Computed values

C-site vacancy in the interface region of SiO2 on a 4H-SiC(11-20) substrate, 0.8 Å into the 4H-SiC from interface 2, at a site bonded to 1 O + 3 Si
functional: TASK
remark: one site in one model; shallow levels aren't counted; the defect moves or rebonds away from this site; includes a wider rearrangement of the stack
stable charge with the Fermi level at the CBM of 4H-SiC: 0.00 e